copper(I) selenide (space group P4$_3$2$_1$2) by DFT (r2SCAN) → mean Bader basin volume (Cu) 13.5 Å³, mean Bader basin volume (Se) 22.0 Å³